Simulation summary

[hybrid DFT (HSE06)] zinc-blende GaP in F4̄3m, interstitial As (Asᵢ), net charge -1 e (remark: from a small supercell, whose images affect the defect strongly): minimum principal value of the onsite force-constant tensor Φii of the arsenic atom = 6.9 eV/Å², intermediate principal value of the onsite force-constant tensor Φii of the arsenic atom = 12.2 eV/Å², on-site force constant of As along the stiffest direction = 18.9 eV/Å²
[hybrid DFT (HSE06)] 4H-SiC, interstitial As (Asᵢ), 4H polytype, charge state +5 (remark: from a small supercell, whose images affect the defect strongly): minimum principal value of the onsite force-constant tensor Φii of the arsenic atom = 29.3 eV/Å², intermediate principal value of the onsite force-constant tensor Φii of the arsenic atom = 30.2 eV/Å², on-site force constant of As along the stiffest direction = 31.7 eV/Å²